With DFT-HSE06, we obtain for SrTiO3 [Imma] a computed bandgap energy of 3.35 eV. In the lab, SrTiO3 (perovskite) shows a band gap of 3.2 eV (n-type anode, band-gap light photon energy).

Calculations on Pd2Si [P63/mmc] with PET-OMAD-S (machine-learned potential) yield a lowest Γ-point phonon frequency excluding acoustic modes (imaginary reported as negative) of -124.6 cm-1.